DFT results

| Compound | Case | Theory | Remark | Result |
|---|---|---|---|---|
| monoclinic ZrO2 | nearest-neighbor V_O–H_i pair, charge -2, spin 1/2, on the O site with 4 Zr at a mean 2.21 Å, about C1 symmetry, nucleus: Zr with 6 O at 2.11 to 2.29 Å, with the most spin | r2SCAN on HSE06 geometries | hardly checked against measurements for such a metal; much of the isotropic part may be the PAW potential's error; the isotropic part is numerically unsure by about 3 MHz; the orbital term is left out, and may be large; the isotropic part lacks core polarization; in a test radical the isotropic part was over 25% off the all-electron value | ⁹¹Zr Fermi contact term A_iso 24.6 MHz |
| amorphous SiO2 with 4.1 OH per nm² | reaction Mo(cht)(CO)3 → Mo(cht)(CO)2* + CO (Mo(cht)(CO)3 = tricarbonyl(cycloheptatriene)molybdenum) at a full inhibitor layer of butylphosphonic acid (bound by BuPO3H2 + OH* → PC4H10O3* + H2O; 3.4 per nm²), 1.45 nm² cell | r2SCAN+rVV10 | not checked against measurements; from a constrained structure, not a true saddle; one patch of a glass that a learned potential made; the slab has a lower form | ΔE‡ relative to the separated reactants 3.11 eV; activation barrier relative to the adsorbed state 3.87 eV; ΔE_TS = E_TS(with inhibitor) − E_TS(without inhibitor), best site on each surface 2.43 eV |
| gaseous ZnMeCl | name: chloro(methyl)zinc | B2GP-PLYP-D3(BJ)//ωB97X-D3(BJ) | not checked against measurements | adiabatic ionization potential 10.29 eV; adiabatic electron affinity (AEA) 0.13 eV; anion vertical electron detachment energy (VEDE) 1.18 eV |
| Mg + Cs system (two neutral atoms in free space) | lowest electronic state found | scalar-relativistic r2SCAN | - | HOMO energy at 0.2 Å -2.37 eV; HOMO energy at 0.25 Å -2.18 eV; HOMO energy at 0.3 Å -2.20 eV; HOMO energy at 0.35 Å -2.19 eV; HOMO energy at 0.4 Å -1.84 eV; HOMO energy at 0.45 Å -2.57 eV |
| layered hexagonal (held flat) GaN with Lu on 16.7% of the cation sites | clamped to the wurtzite phase's (0001) plane at +1% biaxial strain, one quasi-random Ga40Lu8N48 cell | r2SCAN+rVV10 | not checked against measurements | a lattice parameter 3.298 Å; unit-cell edge c 4.937 Å |
| the reaction Mo(NH)I2* → MoNI2* + H* on Mo/N-terminated β-Mo2N(001) | - | optB88-vdW//rev-vdW-DF2 | this method puts whole depositions too far uphill; the program warned about an electronic state | reaction energy at infinite separation of the adsorbed species 0.04 eV |
| gaseous As(O)H2 | name: dihydridooxoarsenic | ωB97M-V//ωB97X-D3(BJ) | not checked against measurements | adiabatic ionization potential 9.14 eV; vertical electron affinity 1.98 eV; adiabatic electron affinity (AEA) 2.22 eV; anion vertical electron detachment energy (VEDE) 2.32 eV |
| gas-phase reaction HfCpCl3 + SiF(OSiH3)3 → HfCpCl2F + SiCl(OSiH3)3 | second reactant: a molecular model of a fluoride; surface modeled: silica | PBE0-D3(BJ)//ωB97X-D3(BJ) | not checked against measurements | reaction enthalpy ΔH_r (298 K) 34.7 kJ/mol |
| reaction Rh(Cp)* → Rh* + (Cp)* on Rh(111) | - | optB88-vdW//rev-vdW-DF2 | the same calculation in rev-vdW-DF2 missed its lab check; DFT didn't follow the whole path | activation energy (E_a) relative to the adsorbed reactant state 0.76 eV |
| gaseous Fe(NO)⁺ | cation of: nitrosyliron | ωB97M-V//ωB97X-D3(BJ) | spin-contaminated | spin multiplicity of the ground state 3 |
| gas-phase reaction Si(allyl)F3 → SiF3 + allyl | - | a collision-limit estimate on ωB97M-V//PBE0-D3(BJ) | not checked against measurements | upper bound on log10(k∞/s⁻¹) at 200 °C -20.8; upper bound on log10(k∞/s⁻¹) at 300 °C -13.9; upper bound on log10(k∞/s⁻¹) at 400 °C -9.1 |
| Si0.5Ge0.5(100)-(2×1) surface, each dimer atom capped by one F | etch step F2(g) → F (on a further Si) + F (on its neighbour Ge and a further Si), with the surface's Ge-Si parted (the first reaction of F2 near the Ge-Ge back bond of (*Ge)2GeF2; once the site has reacted with 1 F2), 1.22 nm² cell | HSE06-D3(BJ)//r2SCAN+rVV10 | not checked against measurements; one random arrangement of the alloy | pre-reaction adsorption energy, negative for a bound state -0.03 eV; ΔE_rxn (separated reactants → product) -5.51 eV |
| CrB-type NiB | - | optB88-vdW//rev-vdW-DF2 | not checked against measurements | enthalpy of formation at 298 K (harmonic approximation) -0.204 eV atom⁻¹ |
| bare monoclinic WO3(001) | ordered monolayer of the thiol C11H22S (R-SH → RS* + H*, R = undec-10-enyl, H* on a surface anion), 1.84 molecules per nm², 1 per cell | r2SCAN+rVV10 on rev-vdW-DF2 geometries | not checked against measurements; protons moved, so the layer isn't quite the equation's product | energy change per molecule on reaction of the gas with the uncoated surface (negative if energy is released) -1.76 eV |
| HfO2-on-silicon system with (001) substrate orientation | O atom (bonded to 2 Si at 1.68 to 1.69 Å and 1 Hf at 2.81 Å; 0.3 Å into the amorphous HfO2 from the interface) in a stack | PBEsol ΔSCF on HSE06 geometries | atoms' shifts narrowly missed their lab check; one small model of the interface | core-level shift (CLS) of O 1s from its mean binding energy at interior sites of the amorphous HfO2 1.20 eV; O 1s binding energy shift without final-state screening, measured from the average line inside the amorphous HfO2 1.15 eV; O 1s final-state shift vs. the mean BE inside the a-HfO2 layer 0.05 eV |
| cleavage of the SiH–OH bond in gas-phase SiH(OH) | - | PBE0-D3(BJ)//ωB97X-D3(BJ) | not checked against measurements | BDE(0 K) 4.95 eV |